Calculated properties

TiN(111), with a full layer of F in the places of the next N, recoil ejection of N from the surface, kick along the outward normal to the N atom, which has 6 N-Ti bonds to the surface and lies 2.45 Å below the highest atom, 0.93 nm² cell at 0 K by PBEsol on r2SCAN geometries (remark: not checked against measurements) → vertical dissociation energy for removing a neutral nitrogen atom at fixed geometry 9.12 eV
rearranged form of bare monoclinic HfO2(001), then modified (O replaced by S: 8.5 per nm²), recoil ejection of HfS from the surface, kick along the outward normal to the group HfS as a whole with ligands that it shared with its neighbours, which has 2 Hf-O, 3 Hf-S and 1 S-Hf bonds to the surface and whose Hf lies 1.38 Å below the highest atom, 1.06 nm² cell at 0 K by PBEsol on r2SCAN geometries (remark: not checked against measurements) → rigid separation energy of neutral HfS from the surface (no atoms relaxed) 14.44 eV
(110) face of silicon with every top atom singly terminated by hydrogen and a subsequent HF loading of 3.2 nm⁻², recoil ejection of SiF3 from the surface, kick along the outward normal to the group SiF3 as a whole, which has 1 Si-Si bond to the surface and whose Si lies 0.97 Å below the highest atom, 1.25 nm² cell at 0 K by RPBE on r2SCAN geometries (remark: the same calculation in r2SCAN missed its lab check on differences between elements' cohesive energies) → rigid separation energy of neutral SiF$_{3}$ from the surface (no atoms relaxed) 2.82 eV